Simulation summary

DFT (PBEsol) predicts that the A step, running along a close-packed direction and exposing a square microfacet, on Ti-terminated (111) terraces of TiN (titanium(III) nitride) (Fm3̄m) (single-layer unreconstructed step on the (335) vicinal, terrace width 9.5 Å, second most stable termination in PBEsol at mid-range chemical potentials, lowest-CN site Ti (CN = 3), ΔN_N = +0.33 per period relative to the stoichiometric crystal and terraces, Ti site with CN 5 (cutoff 2.53 Å)) has a displacement Δz from the ideal bulk site along the outward normal of the vicinal surface of -0.04 angstrom, a mean bond strain with respect to the bulk crystal of -0.6 % and a mean energy of the filled d states (EF set to zero) of -3.17 eV.
B3LYP-D4/C-PCM with no outer waters gives [Mg(SO₄)(OH)(H₂O)₄]⁻ in aqueous solution (octahedral, singlet, ligand bound by 1 sulfuryl O; ligand, in any protonation state: sulfate) a bond length from Mg to the sulfuryl O of the ligand of 2.055 angstrom, a Mg–O(hydroxide) bond distance of 1.993 angstrom, a shortest magnesium–water bond length of 2.122 angstrom and a largest Mg–Ow bond distance of 2.198 angstrom.
optB88-vdW//rev-vdW-DF2 predicts that the reaction Ni(CH3CH(CH2)CH3)Cl* → NiCl* + CH3CH(CH2)CH3* on Al-terminated NiAl(100) (remark: the same calculation in rev-vdW-DF2 missed its lab check; the saddle has no imaginary mode on a rigid slab) has a forward activation barrier from the adsorbed reactant of 0.44 eV.
r2SCAN meta-GGA predicts that an unsupported nanowire of diameter 0.82 nm with its axis along [100], made of PtAl₂ (platinum dialuminide) (Fm3̄m) (modeled as a periodic Al₁₂Pt₆ cell of 18 atoms) (remark: not checked against measurements) has an energy per atom relative to the bulk crystal at 0 K of 0.895 eV per atom and an excess energy per unit nominal surface area at 0 K of 1.71 J m⁻².
HSE06 hybrid DFT gives the V_O–Hᵢ center in A-lanthanum sesquioxide (charge -3, spin 1, on the O site with 4 La at a mean 2.39 Å, about C3v symmetry, nucleus: La with 6 O at 2.41 to 2.87 Å, 3.71 Å from the atom with the most spin) (remark: not fully relaxed) a site spin magnetisation (Voronoi-cell integration) of 0.123 electrons, a s-orbital spin population in the atom's PAW sphere of -0.002 electrons, a local p-channel spin population (PAW-sphere projection) of 0.007 electrons, an atomic d spin population ρd (PAW sphere) of 0.040 electrons and a f component of the site's PAW-sphere spin magnetisation of 0.010 electrons.
TASK on r²SCAN geometries predicts that InP (F-43m) with Zr replacing 3.12% of the In atoms (6.1×10²⁰ cm⁻³) (periodic array of neutral dopants, undoped r2SCAN+rVV10 lattice, site symmetry -42m, no SOC) (remark: not checked against measurements; another form is close in energy, and other methods may prefer it; one dopant per cell can't show mixed charge states) has a number of free carriers per dopant atom in the host bands of 0.00.
HISS + one-dimensional multiphonon theory with HSE06 coupling gives F on O's site next to Hf on Si's site in α-quartz SiO2 (P3221) (net spin 1 μB at charge 0 and 0 μB at charge -1, in a metastable form at charge -1) (remark: it has rearranged away from the named sites; one charge is never the lowest (negative U); one vibration describes it poorly; such values missed their lab check badly, and real capture can be far faster) a σn(T = 300 K) for direct multiphonon capture of an electron at a defect of charge 0 of 4.1e-17 cm².
r²SCAN ΔSCF on r²SCAN+rVV10 geometries gives an N atom (in C8H24N4Ta; bonded to 2 C and Ta; N-C 1.44 to 1.46 Å, N-Ta 2.00 Å; one of 3 alike) of reacted Ta(NMe2)5 (split into C8H24N4Ta (on Ge) and C2H6N (on Ge)) on clean (100) surface of germanium with p(2×2) ordering of buckled dimers (θ = 0.78 nm⁻²) (remark: not checked against measurements; other products may be lower) a core-level N 1s binding-energy shift relative to N bonded to 2 C and Ta in gaseous Ta(NMe2)5, a mean over 5 such atoms of 0.18 eV, a ΔEIS(N 1s) relative to N bonded to 2 C and Ta in gaseous Ta(NMe2)5, averaged over 5 such atoms of 1.73 eV and a final-state (screening) part of the N 1s shift relative to N bonded to 2 C and Ta in gaseous Ta(NMe2)5, a mean over 5 such atoms of -1.55 eV.
r2SCAN meta-GGA predicts that TaN (tantalum(III) nitride) (P6̄2m) (ε polymorph, pulled along [101̄0] with the five other stress components held at zero) has a true stress σ at a tensile strain of 1% of 4.54 GPa, a true stress σ at a tensile strain of 2.5% of 11.0 GPa, a true stress σ at a tensile strain of 5% of 20.8 GPa, a true stress σ at a tensile strain of 7.5% of 29.4 GPa, a true stress σ at a tensile strain of 10% of 36.7 GPa and a true stress σ at a tensile strain of 12.5% of 42.6 GPa.
HSE06 hybrid DFT predicts that Ni on Ga's site in Ga3AlP4 (P-43m) (an ordered alloy) (remark: this method missed its lab check) has a highest stable charge state of 0.00 e and a lower end of the stable charge-state range of -2 e.
r2SCAN meta-GGA gives an O vacancy with added H near the interface of SiO₂ on Si₀.₇₅Ge₀.₂₅(001) strained to Si (0.4 Å into the a-SiO₂ from interface 1) (remark: one site in one model; not checked against measurements) a H binding energy (positive if bound) relative to interstitial H 5.4 Å into amorphous SiO₂, Fermi level at the VBM of Si₀.₇₅Ge₀.₂₅ of 1.11 eV.
rev-vdW-DF2 gives SiH4 adsorbed on Mo(110) precovered with 2.7 N(CH3)2 per nm² (1.12 nm² cell) (remark: an adsorbed state may be short-lived; it may split as it lands) a work-function difference between the surface with and without the adsorbate of 0.00 eV.